When Ir$_2$NiO$_6$(001) surface in P4$_2$/mnm (9.2 Å thick film) is calculated with GGA-PBEsol, the mean distance to the nearest neighbour is 1.876 Å, the distance between the film's outermost nuclei is 7.926 Å and the shortest distance between two atoms is 1.821 Å.
When Cu$_3$Zn(0001) surface in P6$_3$/mmc (8.4 Å thick film) is calculated with r²SCAN, the mean distance to the nearest neighbour is 2.536 Å, the distance between the film's outermost nuclei is 6.468 Å and the shortest distance between two atoms is 2.526 Å.
When Fe$_4$Pt$_3$Pd$_2$(100) surface in C2/m (8.0 Å thick film) is calculated with r²SCAN, the mean distance to the nearest neighbour is 2.542 Å, the distance between the film's outermost nuclei is 6.643 Å and the shortest distance between two atoms is 2.514 Å.
When a sheet of TaSn2SSe5 in Cm (2 layers) is calculated with r2SCAN+D3(BJ), the mean distance to the nearest neighbour is 2.592 Å, the height between the outermost atoms is 9.554 Å and the mean spacing of the layers is 6.177 Å.
We ran r²SCAN on V$_5$W$_4$Cr(110) surface in P4/mmm (4.3 Å thick film) and found that its mean distance to the nearest neighbour is 2.449 Å, its distance between the film's outermost nuclei is 2.043 Å and its shortest distance between two atoms is 2.296 Å.
When a film with its surfaces parallel to the (100) planes of ordered Hf$_{0.5}$Zr$_{0.5}$Zn$_2$ (film thickness ca. 8 Å, Miller–Bravais indices {11-20} in the hexagonal parent, Hg substitution at the outermost Zn positions) is calculated with GGA-PBEsol, the mean distance to the nearest neighbour is 2.673 Å, the height between the outermost atoms is 7.511 Å and the distance from a replaced site to the nearest atom of the rest of the film is 2.885 Å.
When the (110) surface of TiPt2Al in P4/mmm (6.0 Å film) is calculated with r²SCAN, the mean distance to the nearest neighbour is 2.614 Å, the distance between the film's outermost nuclei is 4.372 Å and the shortest distance between two atoms is 2.528 Å.
When AgCu(001) surface in P2$_1$/m (6.0 Å thick film) is calculated with r²SCAN, the mean distance to the nearest neighbour is 2.527 Å, the distance between the film's outermost nuclei is 4.372 Å and the shortest distance between two atoms is 2.436 Å.
We ran r²SCAN on Mg$_3$Ir$_2$Cu(100) surface in Cmmm (8.6 Å thick film) and found that its mean distance to the nearest neighbour is 2.605 Å, its distance between the film's outermost nuclei is 7.647 Å and its shortest distance between two atoms is 2.531 Å.
We ran r²SCAN on CsPbTlBr$_6$(11-20) surface in P312 (15.1 Å thick film) and found that its mean distance to the nearest neighbour is 2.840 Å, its distance between the film's outermost nuclei is 13.92 Å and its shortest distance between two atoms is 2.550 Å.
When HfPt$_7$(100) surface in I4/mmm (5.9 Å thick film) is calculated with r²SCAN, the mean distance to the nearest neighbour is 2.738 Å, the distance between the film's outermost nuclei is 4.046 Å and the shortest distance between two atoms is 2.728 Å.
We ran r²SCAN on Ta$_5$Mo(100) surface in C2/m (14.7 Å thick film) and found that its mean distance to the nearest neighbour is 2.749 Å, its distance between the film's outermost nuclei is 12.74 Å and its shortest distance between two atoms is 2.669 Å.
When BaPtBi(11-20) surface in P6$_3$/mmc (4.7 Å thick film) is calculated with r²SCAN, the mean distance to the nearest neighbour is 2.910 Å, the distance between the film's outermost nuclei is 3.522 Å and the shortest distance between two atoms is 2.694 Å.
When YTaIr$_2$Sb$_2$(010) surface in Pmn2$_1$ (9.0 Å thick film) is calculated with r²SCAN, the mean distance to the nearest neighbour is 2.615 Å, the distance between the film's outermost nuclei is 6.841 Å and the shortest distance between two atoms is 2.422 Å.
We ran r²SCAN on HfAuZn$_4$(11-20) surface in P6/mmm (4.3 Å thick film) and found that its mean distance to the nearest neighbour is 2.688 Å, its distance between the film's outermost nuclei is 2.526 Å and its shortest distance between two atoms is 2.664 Å.
We ran HSE on the (11-20) surface of BaCa2Br6 in P-31m (11.0 Å film) and found that its mean distance to the nearest neighbour is 2.894 Å, its distance between the film's outermost nuclei is 10.18 Å and its shortest distance between two atoms is 2.799 Å.
We ran GGA-PBEsol on a film with its surfaces parallel to the (0001) planes of Fe$_2$Co$_3$ (parent-cubic {111} orientation, thickness of about 10 Å, with replacement of the outermost iron by nickel) and found that its mean distance to the nearest neighbour is 2.431 Å, its height between the outermost atoms is 7.935 Å and its distance from a replaced site to the nearest atom of the rest of the film is 2.426 Å.
When the (110) surface of KAgC2 in P4/mmm (6.0 Å film) is calculated with HSE, the mean distance to the nearest neighbour is 1.889 Å, the distance between the film's outermost nuclei is 3.142 Å and the shortest distance between two atoms is 1.238 Å.
We ran r²SCAN on TiCoGe$_2$(100) surface in P4/nmm (3.7 Å thick film) and found that its mean distance to the nearest neighbour is 2.402 Å, its distance between the film's outermost nuclei is 3.437 Å and its shortest distance between two atoms is 2.349 Å.
We ran r²SCAN on WVO$_4$(010) surface in Pmn2$_1$ (9.4 Å thick film) and found that its mean distance to the nearest neighbour is 1.885 Å and its distance between the film's outermost nuclei is 9.238 Å.
We ran GGA-PBEsol on a film with its surfaces parallel to the (101) planes of Th$_2$Ge (about 12 Å thick, with zinc in place of the outermost germanium) and found that its mean distance to the nearest neighbour is 3.031 Å, its height between the outermost atoms is 9.657 Å and its distance from a replaced site to the nearest atom of the rest of the film is 3.003 Å.
When La$_6$PtSe$_5$(010) surface in C2/m (6.4 Å thick film) is calculated with r²SCAN, the mean distance to the nearest neighbour is 2.951 Å, the distance between the film's outermost nuclei is 4.363 Å and the shortest distance between two atoms is 2.845 Å.
When Bi$_5$Sb$_7$(010) surface in Cm (19.9 Å thick film) is calculated with r²SCAN, the mean distance to the nearest neighbour is 2.909 Å, the distance between the film's outermost nuclei is 17.52 Å and the shortest distance between two atoms is 2.815 Å.
When tetragonal Rh$_2$CoSb(100) surface (5.9 Å thick film) is calculated with r²SCAN, the mean distance to the nearest neighbour is 2.624 Å, the distance between the film's outermost nuclei is 4.410 Å and the shortest distance between two atoms is 2.563 Å.
We ran r2SCAN+rVV10 on a nanosheet of CrClBr$_2$ in C2/m (layer number N = 1) and found that its mean distance to the nearest neighbour is 2.426 Å, its height between the outermost atoms is 2.883 Å, its lattice constant a is 6.287 Å and its lattice constant b is 10.63 Å.
We ran GGA-PBEsol on Sc$_3$CoZn$_2$(110) surface in P4/mmm (6.8 Å thick film) and found that its mean distance to the nearest neighbour is 2.700 Å, its distance between the film's outermost nuclei is 4.561 Å and its shortest distance between two atoms is 2.471 Å.
We ran r²SCAN on Mg$_3$Pd$_3$Ga$_2$(110) surface in Cmcm (7.7 Å thick film) and found that its mean distance to the nearest neighbour is 2.564 Å, its distance between the film's outermost nuclei is 6.800 Å and its shortest distance between two atoms is 2.432 Å.
When MnFe$_2$(001) surface in Fmmm (17.9 Å thick film) is calculated with GGA-PBEsol, the mean distance to the nearest neighbour is 2.386 Å, the distance between the film's outermost nuclei is 15.76 Å and the shortest distance between two atoms is 2.375 Å.
When the (10-10) surface of D019 Ti3Sn in P63/mmc (15.2 Å film) is calculated with r²SCAN, the mean distance to the nearest neighbour is 2.868 Å, the distance between the film's outermost nuclei is 13.73 Å and the shortest distance between two atoms is 2.798 Å.
When Ag$_7$Cu$_2$(0001) surface in R-3 (13.6 Å thick film) is calculated with r²SCAN, the mean distance to the nearest neighbour is 2.754 Å, the distance between the film's outermost nuclei is 11.28 Å and the shortest distance between two atoms is 2.749 Å.
We ran r²SCAN on Y$_3$Ag$_2$In(110) surface in P4/mmm (7.6 Å thick film) and found that its mean distance to the nearest neighbour is 3.082 Å, its distance between the film's outermost nuclei is 5.345 Å and its shortest distance between two atoms is 2.944 Å.
We ran GGA-PBEsol on CrNiN$_2$(110) surface in I-42d (7.6 Å thick film) and found that its mean distance to the nearest neighbour is 1.779 Å, its distance between the film's outermost nuclei is 6.303 Å and its shortest distance between two atoms is 1.658 Å.